Computed values

Task: estimate the r²SCAN+rVV10 result for the reaction [C2H3O2]* + Mo(MeCp)(CO)2(NO) → [C2H3O2]Mo(MeCp)(CO)(NO)* + CO (Mo(MeCp)(CO)2(NO) = dicarbonyl(methylcyclopentadienyl)(nitrosyl)molybdenum) at a full inhibitor layer of acetic acid (bound by AcOH + NH2* → C2H3O2* + NH3; 4.3 per nm²) on a-Si₃N₄ with 4.3 NH₂/nm² and 4.3 NH/nm² (cell footprint 1.16 nm²) (remark: not checked against measurements; its edge-sharing tetrahedra may be unusually reactive; one patch of a glass that a learned potential made; the slab has a lower form).
Answer: energy of the adsorbed products relative to the separated reactants 0.76 eV and reaction energy to the fully separated products, referenced to the separated reactants 0.87 eV

Q: What does optB88-vdW//rev-vdW-DF2 give for the reaction cyclo[CH2CHCHCHCHCH]* → C6H6* + H* on Si-terminated C49-TiSi2(021) (axes a < c < b) (remark: not checked against measurements; the surface itself rearranges)?
A: The reaction energy for separately adsorbed reactants and products is -0.23 eV.

Q: What does HSE06 on r²SCAN+rVV10 geometries give for HfO₂ (Pca2₁) ((001) film, -1% biaxial strain, homogeneous switching with exchange of the polar and spacer layers)?
A: The calculated bandgap energy (at the transition state) is 6.4 eV.

Task: estimate the HSE06 result for a Co interstitial defect in GaN (charge +2, spin 3/2, about C3v symmetry, nucleus: N with 4 Ga at 2.00 to 2.09 Å and 1 Co at 2.04 Å, 2.04 Å from the atom with the most spin, mean of 3 alike).
Answer: ¹⁴N isotropic hyperfine coupling constant 6.44 MHz, axial part b of the ¹⁴N hyperfine interaction (A∥ = a_iso + 2b) 0.93 MHz, atomic spin population (Voronoi partitioning) 0.077 electrons, PAW-sphere s spin population of the atom 0.007 electrons and integrated p spin density inside the atomic PAW sphere 0.050 electrons

Task: estimate the r²SCAN-D4//ωB97X-D3(BJ) result for the gas-phase dissociative electron attachment e⁻ + SbBr2(NH2) → SbBr2 + NH2⁻ (remark: not checked against measurements).
Answer: E_th (thermochemical, 0 K) 2.09 eV

Task: estimate the HSE06 result for a vacant Zn site adjacent to a vacant Zn site in monoclinic ZnGaInO₄ (P2/m) (ordered cations, ground-state configuration in each charge state) (remark: the pair may not be bound; the supercell may bias an open shell's anisotropy; not checked against measurements).
Answer: ΔE^f (q = -3, E_F = E_v, hydrostatic, ΔV/V_0 = -1.5%) -46 meV, ΔE^f (q = -3, E_F = E_v, hydrostatic, ΔV/V_0 = +1.5%) -4 meV, E_form(ε_biax = -2%) − E_form(ε_biax = 0), (001) plane, q = -3, E_F = E_V 348 meV, E_form(ε_biax = +2%) − E_form(ε_biax = 0), (001) plane, q = -3, E_F = E_V -485 meV, change in defect formation energy at -1% strain under uniaxial stress along [100], charge state -3, Fermi level at the VBM 50 meV and change in defect formation energy at +1% strain under uniaxial stress along [100], charge state -3, Fermi level at the VBM -58 meV

Q: What does PBEsol give for a periodic stack of TiO₂ and GeO₂ (100) layers sharing one rutile lattice (repeating sequence of 3 then 3 cation planes, unstressed cell) (remark: not checked against measurements)?
A: The E − [0.5 E(rutile TiO₂) + 0.5 E(rutile GeO₂)] is 4.8 meV per formula unit.

Q: What does r²SCAN ΔSCF on r²SCAN+rVV10 geometries give for a Zn atom (in CH3Zn; bonded to C, and to Si of the surface) of reacted ZnMe2 (split into CH3Zn (on Si) and CH3 (on Si)) on H-terminated Si(100)-(2×1) (one H per dimer atom) (at a coverage of 0.85/nm²) (remark: not checked against measurements; other products may be lower)?
A: The core-level Zn 2p3/2 binding-energy shift (relative to Zn bonded to 2 C in gaseous ZnMe2) is -1.37 eV, the initial-state part of the Zn 2p3/2 shift (relative to Zn bonded to 2 C in gaseous ZnMe2) is 0.75 eV and the final-state (screening) part of the Zn 2p3/2 shift (relative to Zn bonded to 2 C in gaseous ZnMe2) is -2.12 eV.